With DFT-PBE, we obtain for a (010) film of TaW (about 12 Å thick ({110} on the underlying cubic axes), with Ti for the outermost Ta) an E_vac − EF of 4.6 eV.
Calculations on NaPSe2 [C2/m] with HSE06@PBE yield a calculated maximum gap around the Fermi energy of 1.142 eV and a calculated HOMO-LUMO energy gap ΔEHL of 1.142 eV.
With DFT-PBEsol, we obtain for titanium monoaluminide(10-10) surface [P-3m1] (t_film = 7.7 Å) (remark: doubtful: it includes the strain energy of another functional's geometry) a surface energy σ of 1.6 J/m².
In the lab, Mg2SiO4 (forsterite, Pnma) shows a band gap of 8.4 eV (single crystal). With revPBE, we obtain for gamma-dimagnesium silicate a calculated maximum gap around the Fermi energy of 5.185 eV and a calculated HOMO-LUMO energy gap ΔEHL of 5.185 eV.
Calculations on a Pb_Al center (site 2 of 2) in InAl2P3 [P3m1] (substitution level 1/8) with B3LYP yield a calculated maximum gap around the Fermi energy of 0.420 eV and a calculated HOMO-LUMO energy gap ΔEHL of 0.000 eV.
Calculations on Hf substituting for Zr (site 2 of 3) in Zr10AlGaSn6 [P-31m] (10% Hf) with DFT-PBEsol yield a DOS near EF (about ±0.4 eV) of 0.599 states/eV per atom.
With DFT (LDA), we obtain for ordered Nb0.5Ta0.5Al3 [Cmmm] a DOS near EF (about ±0.4 eV) of 0.177 states/eV per atom.
Calculations on a neutral V_Sb center in boron antimonide [F-43m] (32-atom host supercell) with PBE+D3(BJ) yield a total spin magnetic moment of the cell of 1 μB and a largest atomic spin magnetic moment of 0.242 μB.